formula, symmetry, system, functional, remark, result
Au2RhY (100), I4/mmm, 6.0 Å film, DFT (LDA), -, density of states within about 0.2 eV of the Fermi energy 0.730 states/eV per atom
GaIrBa2N, P4/mmm, "Sr dopant on a Ba site, 1 in 12", DFT-HSE06, doubtful: it includes the strain energy of another functional's geometry, substitution energy E_sub 0.04 eV
α-MoNiO4, -, "As dopant on a Ni site (site 2 of 2), 1 in 4", PBEsol+DMFT, -, largest long-lived d-shell local moment in the paramagnetic state 1.856 μB; largest instantaneous d-shell magnetic moment 1.907 μB
CaMg2P2O8, P-3, "(10-11) surface, 7.7 Å film", HISS, -, computed lowest direct band-gap energy E_dir 7.048 eV
NiAgSe3, C2/m, "(010) surface, 5.8 Å film", DFT-r2SCAN, -, average nearest-neighbor distance 2.414 Å; film thickness measured between the outermost atomic centers 4.762 Å; separation of the closest pair of atoms 2.322 Å
TiTe3, P21/m, -, rVV10, -, density of states within about 0.4 eV of the Fermi energy 0.417 states/eV per atom
Zn2SeTe, Cm, -, DFT-HSE06, -, separation of the closest pair of atoms 2.466 Å
tetragonal TiPbO3, P4mm, "Se dopant on a Ti site, 1 in 8", DFT-PBEsol, -, substitution energy E_sub 7.71 eV